Calculated properties

Task: estimate the TASK result for O on C's site near the interface of SiO2 on the polar faces of 4H-SiC (6.2 Å into the 4H-SiC from interface 2, the C face, (000-1), of 4H-SiC against SiO2, at a site bonded to 4 Si) (remark: one site in one model; the same calculation in HSE06 missed its lab check).
Answer: (+2/+1) charge transition level above the VBM of 4H-SiC 1.99 eV and (+1/0) charge transition level above the VBM of 4H-SiC 2.25 eV